First-principles data

Calculations on Y3Sc2Zr3N8 (R-3m) with DFT-r2SCAN yield a shear modulus of 159 GPa and an elastic modulus of 382 GPa.
Calculations on tetragonal Si4 Th2 Zr3 (P4_12_12, No. 92) with DFT-r2SCAN yield a shear modulus of 76 GPa and an elastic modulus of 189 GPa.
Calculations on tetragonal Hf5 Mn1 Ru4 (P4/mmm, No. 123) with DFT-r2SCAN yield a shear modulus of 100 GPa and an elastic modulus of 257 GPa.
With r2SCAN+rVV10, we obtain for monoclinic Ag1 Cu1 Pb1 Te3 (P2_1/m, No. 11) a shear modulus of 14 GPa and an elastic modulus of 39 GPa.
With DFT-r2SCAN, we obtain for YPt5Si (P4/mmm) a shear modulus of 77 GPa and an elastic modulus of 204 GPa.
Calculations on BaTa2Nb2O6 (P4/mmm) with DFT-r2SCAN yield a shear modulus of 131 GPa and an elastic modulus of 328 GPa.
Calculations on hexagonal Sb3 Se1 Zr5 (P6_3/mcm, No. 193) with DFT-r2SCAN yield a shear modulus of 51 GPa and an elastic modulus of 133 GPa.
Calculations on cubic Co3 O8 Zn2 (P4_332, No. 212) with DFT-r2SCAN yield a shear modulus of 60 GPa and an elastic modulus of 160 GPa.
With DFT-PBEsol, we obtain for tetragonal Pb2 Pt1 (I4/mcm, No. 140) a shear modulus of 19 GPa and an elastic modulus of 53 GPa.
Calculations on trigonal Ba1 O4 Pb3 (P-3m1, No. 164) with r2SCAN+rVV10 yield a shear modulus of 11 GPa and an elastic modulus of 30 GPa.
Calculations on trigonal Pd6 S1 (P-31c, No. 163) with DFT-r2SCAN yield a shear modulus of 32 GPa and an elastic modulus of 89 GPa.
With DFT-r2SCAN, we obtain for hexagonal Ag1 Ge1 Sc1 (P-62m, No. 189) a shear modulus of 60 GPa and an elastic modulus of 150 GPa.
Calculations on orthorhombic Mn11 Sn8 (Pnma, No. 62) with DFT-r2SCAN yield a shear modulus of 25 GPa and an elastic modulus of 62 GPa.
Calculations on monoclinic Hf15 Mg1 Si16 (Cm, No. 8) with DFT-r2SCAN yield a shear modulus of 93 GPa and an elastic modulus of 232 GPa.
With DFT-r2SCAN, we obtain for Ti2CuSb3 (P-4m2) a shear modulus of 54 GPa and an elastic modulus of 137 GPa.
With DFT-r2SCAN, we obtain for rhombohedral Co8 Fe4 Ga3 Si1 (R-3m, No. 166) a shear modulus of 110 GPa and an elastic modulus of 281 GPa.
With DFT-r2SCAN, we obtain for tetragonal O6 Sn2 Zr1 (P4_2/mnm, No. 136) a shear modulus of 97 GPa and an elastic modulus of 252 GPa.
With r2SCAN+rVV10, we obtain for orthorhombic B2 C6 Ca1 (Fmm2, No. 42) a shear modulus of 89 GPa and an elastic modulus of 221 GPa.
Calculations on Sr7NiRu8F48 (P1) with DFT-r2SCAN yield a shear modulus of 12 GPa and an elastic modulus of 32 GPa.
With DFT-r2SCAN, we obtain for MgZn3Te4 (P-43m) a shear modulus of 21 GPa and an elastic modulus of 54 GPa.
With r2SCAN+rVV10, we obtain for tetragonal Ba4 K1 O1 Sb3 (I4/mcm, No. 140) a shear modulus of 19 GPa and an elastic modulus of 47 GPa.
Calculations on La6Fe13Al (I4/mcm) with DFT-r2SCAN yield a shear modulus of 19 GPa and an elastic modulus of 51 GPa.
Calculations on orthorhombic Re1 Ti1 W2 (Immm, No. 71) with DFT-PBEsol yield a shear modulus of 134 GPa and an elastic modulus of 346 GPa.
With DFT-r2SCAN, we obtain for Na3MoN3 (Cc) a shear modulus of 30 GPa and an elastic modulus of 76 GPa.
Calculations on ilmenite cadmium titanium oxide with DFT-r2SCAN yield a shear modulus of 57 GPa and an elastic modulus of 153 GPa. Experimentally, CdTiO3 (perovskite, Pnma) has a shear modulus of 98 GPa (isotropic aggregate).
With DFT-r2SCAN, we obtain for AgMgGaTe3 (Cm) a shear modulus of 15 GPa and an elastic modulus of 40 GPa.
With DFT-r2SCAN, we obtain for orthorhombic Fe1 Sc1 Si1 (Pnma, No. 62) a shear modulus of 70 GPa and an elastic modulus of 173 GPa.
With DFT-r2SCAN, we obtain for four-layer hexagonal barium ruthenate a shear modulus of 61 GPa and an elastic modulus of 155 GPa.
Calculations on hexagonal B1 Ba1 F2 Ga1 O3 (P6_3/m, No. 176) with r2SCAN+rVV10 yield a shear modulus of 46 GPa and an elastic modulus of 117 GPa.
With r2SCAN+rVV10, we obtain for tetragonal Ag2 Ge1 Te4 Zn1 (I-4, No. 82) a shear modulus of 16 GPa and an elastic modulus of 44 GPa.
With DFT-r2SCAN, we obtain for Mg2MnWO6 (R3) a shear modulus of 69 GPa and an elastic modulus of 179 GPa.
With DFT-r2SCAN, we obtain for tetragonal Al1 Na1 Se2 (I4/mcm, No. 140) a shear modulus of 12 GPa and an elastic modulus of 32 GPa.